First-principles data

Crystal & System & Functional & Remark & ¹⁷O quadrupolar coupling constant C_Q [MHz] \\
\hline
am-InGaZnO$_{4}$ & O atom (bonded to 1 In and 3 Zn; 2.70 Å from the defect) at interstitial H (charge -1; as H on metal; nearest metals Ga at 1.7 Å, Zn at 1.8 Å, Ga at 2.9 Å, Zn at 2.9 Å and Ga at 3.2 Å) & HSE06 on r2SCAN geometries & such values missed their lab check; a learned potential made the glass; usually not the lowest form at this charge & 2.12 \\